Computed values

Calculations on tetragonal GaIn2As3 (I-4m2) with PET-MAD-S 1.6 (machine-learned potential) yield a formation energy of -0.38 eV per atom.
With rVV10, we obtain for WMoSTe3 (P3m1) a formation energy of -0.25 eV per atom.
With DFT-PBEsol, we obtain for orthorhombic VWN2 (Imm2) a formation energy of -0.95 eV per atom.
With DFT-r2SCAN, we obtain for hexagonal TaGe2 (P6222) a formation energy of -0.20 eV per atom.
With DFT-PBE, we obtain for beta-Sn3N4 a formation energy of 0.33 eV per atom.
With DFT-PBE, we obtain for orthorhombic SnAlFe2La2 (Pnma) a formation energy of -0.21 eV per atom.
Calculations on rhombohedral Nb3N2 (R-3m) with DFT-PBEsol (remark: doubtful: it includes the strain energy of another functional's geometry) yield a formation energy of -1.19 eV per atom.
With DFT-PBE, we obtain for Ga3InO6 (R3) a formation energy of -1.73 eV per atom.
With DFT-r2SCAN, we obtain for cubic Hf3P4 (I-43d) a formation energy of -1.11 eV per atom.
With PET-OMAD-S (machine-learned potential), we obtain for tetragonal Sn2CGe (P-4m2) a formation energy of 0.59 eV per atom.
With DFT-r2SCAN, we obtain for trigonal Mg3Si2GeAs6 (P31m) a formation energy of -0.24 eV per atom.
Calculations on trigonal NbBiC2 (P3m1) with rev-vdW-DF2 (remark: doubtful: it includes the strain energy of another functional's geometry) yield a formation energy of 0.79 eV per atom.
Calculations on cubic AlNiMnTa (F-43m) with RPBE yield a formation energy of -0.31 eV per atom.
With DFT-PBE, we obtain for trigonal MoSiC2 (P3m1) a formation energy of 0.19 eV per atom.
With AM05, we obtain for cubic FeZrSr2O6 (Fm-3m) (remark: doubtful: it includes the strain energy of another functional's geometry) a formation energy of -2.60 eV per atom.
With optB86b-vdW, we obtain for cubic Ru2Co (Fm-3m) (remark: doubtful: it includes the strain energy of another functional's geometry) a formation energy of 0.75 eV per atom.
Calculations on tetragonal BTiN2Cl (I-4m2) with PET-MAD-S 1.6 (machine-learned potential) yield a formation energy of -1.03 eV per atom.
Calculations on tetragonal Ti2HfPb3O9 (P4/mmm) with DFT-PBE yield a formation energy of -2.38 eV per atom.
With vdW-DF-C09, we obtain for tetragonal FeMnV2 (P4/mmm) (remark: doubtful: it includes the strain energy of another functional's geometry) a formation energy of -0.26 eV per atom.
Calculations on Pb2SSe (P4/nmm) with rVV10 yield a formation energy of -0.63 eV per atom.
With r2SCAN+D3(BJ), we obtain for AlB7Sb8 (Pmm2) a formation energy of 0.88 eV per atom.
Calculations on orthorhombic ZrHf2SiO8 (Pmm2) with DFT-r2SCAN (remark: doubtful: it includes the strain energy of another functional's geometry) yield a formation energy of -3.29 eV per atom.
With RPBE, we obtain for BVC2 (P63mc) a formation energy of 0.36 eV per atom.
Calculations on orthorhombic WTi3Si8 (Amm2) with PET-OMat-S (machine-learned potential) yield a formation energy of -0.42 eV per atom.